## Ba2Pt3AuSn4 [P-4m2, tetragonal]
DFT-PBEsol results
density of states within about 0.2 eV of the Fermi level: 0.491 states/eV per atom

## LaCuGe [P-6m2, hexagonal], lattice parameters set to UCuGe values
DFT-PBEsol results
density of states within about 0.2 eV of the Fermi level: 0.612 states/eV per atom
mean Fermi velocity: 3.320 10⁵ m/s

## Mo3Ga2 [P4/mbm, tetragonal]
DFT-r2SCAN results
formation energy: 0.04 eV/atom

## SrMg2SnGe [I4mm, tetragonal]
DFT-PBEsol results
volume: 25.2 Å³/atom

## FeSnAl [I4mm, tetragonal]
WC results
remark: doubtful: it includes the strain energy of another functional's geometry
formation energy: 0.05 eV/atom

## TaMnNi5Rh [Pmmm, orthorhombic], +1.6% uniaxial deformation along [010], cell otherwise fixed
DFT-r2SCAN results
density of states within about 0.2 eV of the Fermi level: 0.656 states/eV per atom
spin polarisation near the Fermi level: -38.80 %
largest spin moment on one atom: 3.851 μB
energy relative to the unstrained cell: 3.301 meV/atom
uniaxial stress, positive in tension: 5.359 GPa

## Hf5Fe4Cu [P4/mmm, tetragonal]
PBEsol+DMFT results
largest lasting moment of a d shell in the paramagnet: 0.206 μB
largest instantaneous moment of a d shell: 1.663 μB
mass enhancement of the quasiparticles: 1.202

## Ti4ZrFe5 [P4/mmm, tetragonal], external pressure of 6 GPa
DFT-HSE06 results
volume: 12.9 Å³/atom